First-principles data

Task: estimate the r2SCAN meta-GGA result for K at an interstitial site (K_i) in cubic boron arsenide.
Answer: net atomic charge of K from Bader analysis, defect charge state +1 0.43 e

Q: What does r2SCAN meta-GGA give for K at an interstitial site (K_i) in InAl3P4 (#215) (ordered phase of the alloy)?
A: The net atomic charge of K from Bader analysis, defect charge state +1 is 0.59 e.